formula, space group, case, functional, remark, result
cubic Cs2KIrF6, Fm-3m, -, PBEsol, -, shear modulus (Hill average) 15.98 GPa; Young's modulus (Hill average) 42.15 GPa; elastic constant C11 81.58 GPa; elastic constant C12 17.37 GPa; elastic constant C44 9.61 GPa
monoclinic K3Sb2, C2/c, "(110) facet, film 12.9 angstroms in thickness", r2SCAN, -, surface energy 0.24 J/m²
monoclinic InGa3N2Sb2, Cm, "(010) facet, film 5.7 angstroms in thickness", PBEsol, -, ionization potential 4.97 eV
trigonal TiNb3C2P2, P3m1, "Bi atom occupying a P lattice site (Bi_P) (next to 3 Nb and 3 Ti), on 1 of 8 sublattice sites", PBEsol, -, density of states within about 0.4 eV of the Fermi level 0.302 states/eV per atom
orthorhombic NiPS, Pca21, -, PBEsol, -, bulk modulus 140 GPa
triclinic RaI4, P-1, "Te atom occupying an I lattice site (Te_I) (site 2 of 4), on 1 of 24 sublattice sites", r2SCAN, -, mean distance from the doped site to its nearest neighbour 2.776 Å
tetragonal HfTi2Ga2, P4/mbm, "(100) facet, film 7.2 angstroms in thickness", rev-vdW-DF2, -, calculated band gap 0.00 eV
tetragonal Pt3Ga, I4/mcm, "(101) facet, film 4.5 angstroms in thickness", TM, doubtful: it includes the strain energy of another functional's geometry, surface energy 2.02 J/m²
monoclinic Rh2BiPS2, P21, -, WC, -, onset of strong absorption (10 per μm) 1.183 eV; reflectance at 589 nm 52.38 %; refractive index at 589 nm 4.541; extinction coefficient at 589 nm 2.727; refractive index at 193 nm 1.548; extinction coefficient at 193 nm 1.838
cubic NbFe2In, Fm-3m, "(110) facet, film 4.3 angstroms in thickness", r2SCAN+SOC, -, net moment 1.06 μB per atom
monoclinic Li5ReO6, C2/m, -, HSE06, -, calculated widest gap near the Fermi level 3.732 eV; calculated gap between filled and empty levels 3.732 eV
Pt2PdSi4, R-3m, -, SOGGA, -, density of states within about 0.4 eV of the Fermi level 0.320 states/eV per atom